{"formula": "InGaZnO4 (IGZO)", "sg": "P2/m", "case": "substitutional silicon impurity at the gallium site paired with an oxygen self-interstitial, Ga and Zn ordered in rows, charge +1, C1 but nearly Cs symmetry, local vibrational mode: the 4th highest of 4, mainly a stretch of Si-O", "xc": "r2SCAN", "remark": "its lab check passed, but had no case like this", "mode frequency (harmonic) [cm-1]": 759, "harmonic vibrational frequency with ¹⁸O substituted for ¹⁶O at the defect O atom [cm-1]": 752, "wavenumber ν̃ in the harmonic approximation (Si-30 replacing Si-28 on the defect's Si site) [cm-1]": 758}
{"formula": "tetragonal (P42/nmc) HfO2 with Lu on 6.25% of the cation sites and compensating vacancies on 1.56% of the O sites", "case": "stress-free, one quasi-random Hf30Lu2O63 cell", "xc": "PBEsol", "remark": "the same calculation in r2SCAN+rVV10 missed its lab check", "energy relative to the polar orthorhombic Pca2_1 phase [meV per formula unit]": 43.1}